DFT-HSE06 predicts that Ag3 O4 U1 (space group I4/mmm) has a volume per atom of 15.0 Å^3/atom.